DFT results

Compound; Space group; System; Theory; Result; measured
Cu2MnGaSe4; I-42m; -; r2SCAN+rVV10; "density of states within about 0.4 eV of the Fermi energy 0.398 states/eV per atom; DOS spin polarization near EF 55.97 %; largest atomic spin magnetic moment 4.254 μ_B"; -
Al3Ir2NiTi3; #189; Ga incorporated on the Al sublattice, 1 out of 9; r2SCAN+SOC; density of states within about 0.4 eV of the Fermi energy 0.374 states/eV per atom; -
B2La5N4O2; #2; -; PBEsol; density of states within about 0.4 eV of the Fermi energy 0.247 states/eV per atom; -
AuBi2Y; #12; -; HSE06; density of states within about 0.4 eV of the Fermi energy 0.314 states/eV per atom; -
Au8Cu4Bi; C2/m; neutral Bi-on-Au antisite (site 2 of 4), 26-atom cell; vdW-DF-C09; density of states within about 0.4 eV of the Fermi energy 0.349 states/eV per atom; -
InLa2Zn2; #127; neutral interstitial La, 30-atom supercell; HSE06; density of states within about 0.4 eV of the Fermi energy 0.618 states/eV per atom; -
C3Nb3TaW2; #156; neutral Ta antisite on the W site (site 1 of 2), 36-atom supercell; BEEF-vdW; density of states within about 0.4 eV of the Fermi energy 0.397 states/eV per atom; -
Fe3O4 (iron(II,III) oxide); #38; -; LDA+U; "density of states within about 0.4 eV of the Fermi energy 0.234 states/eV per atom; largest atomic spin magnetic moment 3.918 μ_B"; Fe3O4 (Fd-3m): ordered moment 3.82 μB (for Fe, A site, polarized neutron diffraction)